First-principles data

Task: estimate the SevenNet-l3i5+D3(BJ) (machine-learned potential) result for a neutral In-on-Al antisite (InAl) (site 1 of 2) in In₂AlN₃ (P3m1, No. 156) (relative to the pure elements, supercell of 36 atoms).
Answer: formation energy E_f 2.06 eV